DFT results

Within RPBE, cubic cadmium telluride (CdTe) [F-43m] ((110)[1-10] shear loading, all other σij = 0) (remark: not checked against measurements; in r2SCAN an instability sets in before the peak) is found to have an engineering shear strain at the peak stress of 56 %.
cubic calcium oxide (CaO) [Fm-3m] ((111)[11-2] shear loading, all other σij = 0) was studied in DFT (PBEsol) (remark: not checked against measurements; in r2SCAN an instability sets in before the peak), where its engineering shear strain at the peak stress equals 42 %.